Formula; Case; Functional; Remark; Result
bare Ru(0001) surface; "reaction RuO4 → RuO3* + O* at a full inhibitor layer of octylphosphonic acid (bound by OctPO3H2 → PC8H18O3* + ½ H2; 5.7 per nm²), 1.57 nm² cell, gas at 10 Pa"; transition-state theory on rev-vdW-DF2//r2SCAN+rVV10; "not checked against measurements; from a constrained structure, not a true saddle; its electronic state is in doubt; the final products' energy is unknown; the top may be a constrained point on the way into the layer; with estimated vibrations"; "log10 of the net rate per site in s⁻¹, ignoring competing reactions (150 °C) -27.4; log10 of the net rate per site in s⁻¹, ignoring competing reactions (250 °C) -22.0; log10 of the net rate per site in s⁻¹, ignoring competing reactions (350 °C) -18.4"
bare Cu(111) surface; "reaction Cu-[C4H11Si]* + HfCl4 → Cu-HfCl3* + [C4H11Si]Cl at a full inhibitor layer of butylsilane (bound by SiH3(nBu) → SiC4H11* + ½ H2; 6.1 per nm²), less one molecule per cell,, 1.48 nm² cell, gas at 10 Pa"; transition-state theory on optB88-vdW//r2SCAN+rVV10; "not checked against measurements; from a constrained structure, not a true saddle; with estimated vibrations"; "log10 of the net rate per site in s⁻¹, ignoring competing reactions (150 °C) -22.8; log10 of the net rate per site in s⁻¹, ignoring competing reactions (250 °C) -18.5; log10 of the net rate per site in s⁻¹, ignoring competing reactions (350 °C) -15.5"
amorphous HfO2 with 6.7 OH/nm²; "reaction HfCl4 → HfCl4* (between the inhibitors) at a full inhibitor layer of pinacolborane (bound by HBpin + H* → BC6H12O2* + H2; 3.3 per nm²), less one molecule per cell,, 1.19 nm² cell, gas at 10 Pa"; transition-state theory on r2SCAN+rVV10; "not checked against measurements; from a constrained structure, not a true saddle; one patch of a glass that a learned potential made; the product can fall back, so it assumes a further step that takes 1 s; the top may be a constrained point on the way into the layer; with estimated vibrations"; "log10 of the net rate per site in s⁻¹, ignoring competing reactions (150 °C) 4.2; log10 of the net rate per site in s⁻¹, ignoring competing reactions (250 °C) 3.6; log10 of the net rate per site in s⁻¹, ignoring competing reactions (350 °C) 1.0"
bare W(110) surface; "reaction [C4H9S]* + LaCp3 → C5H5* + [C4H9S]La(C5H5)2 (LaCp3 = tris(cyclopentadienyl)lanthanum) at a full inhibitor layer of butanethiol (bound by BuSH → C4H9S* + ½ H2; 6.1 per nm²), less one molecule per cell,, 1.48 nm² cell, gas at 10 Pa"; transition-state theory on optB88-vdW//r2SCAN+rVV10; "not checked against measurements; from a constrained structure, not a true saddle; the final products' energy is unknown; the reference layer relaxed to a lower form; with estimated vibrations"; "log10 of the net rate per site in s⁻¹, ignoring competing reactions (150 °C) -48.7; log10 of the net rate per site in s⁻¹, ignoring competing reactions (250 °C) -39.9; log10 of the net rate per site in s⁻¹, ignoring competing reactions (350 °C) -33.9"
clean TiN(100); "reaction [C2H5S]* + MoCl5 → Cl* + [C2H5S]MoCl4* at a full inhibitor layer of diethyl disulfide (bound by Et2S2 → 2 C2H5S*; 2.8 per nm²), less one molecule per cell,, 1.78 nm² cell, gas at 10 Pa"; transition-state theory on rev-vdW-DF2//r2SCAN+rVV10; "not checked against measurements; from a constrained structure, not a true saddle; in the adsorbed product the ligand only bridges to the surface; the adsorbed precursor is ionized, so this holds only at about one per cell; with estimated vibrations"; "log10 of the net rate per site in s⁻¹, ignoring competing reactions (250 °C) 4.1; log10 of the net rate per site in s⁻¹, ignoring competing reactions (400 °C) 4.1; log10 of the net rate per site in s⁻¹, ignoring competing reactions (550 °C) 3.4"
α-cristobalite SiO2(101) with 4.9 OCH3 per nm²; reaction OMe* + RuO4 → RuO4(OMe)* (bound by one of its O in the place of that OMe), 1.63 nm² cell, gas at 10 Pa; transition-state theory on rev-vdW-DF2//r2SCAN+rVV10; "this method missed its lab check on sticking probabilities; the product can fall back, so it assumes a further step that takes 1 s; with estimated vibrations"; "log10 of the net rate per site in s⁻¹, ignoring competing reactions (150 °C) -23.0; log10 of the net rate per site in s⁻¹, ignoring competing reactions (250 °C) -21.2; log10 of the net rate per site in s⁻¹, ignoring competing reactions (350 °C) -20.0; log10 of the net rate per site in s⁻¹, ignoring competing reactions (450 °C) -19.1"
non-crystalline Si3N4 with areal densities of 4.3 F and 4.3 NH per square nanometre; reaction F* + Hf(OtBu)4 → OtBu* + HfF(OtBu)3 (Hf(OtBu)4 = tetrakis(tert-butoxo)hafnium), 1.16 nm² cell, gas at 10 Pa; transition-state theory on HSE06-D3(BJ)//r2SCAN+rVV10; "r2SCAN+rVV10 missed its lab check on sticking probabilities; crowded by its periodic images; its edge-sharing tetrahedra may be unusually reactive; one patch of a glass that a learned potential made; the slab has a lower form; with estimated vibrations"; "log10 of the net rate per site in s⁻¹, ignoring competing reactions (150 °C) -5.7; log10 of the net rate per site in s⁻¹, ignoring competing reactions (250 °C) -5.7; log10 of the net rate per site in s⁻¹, ignoring competing reactions (350 °C) -5.6; log10 of the net rate per site in s⁻¹, ignoring competing reactions (450 °C) -5.6"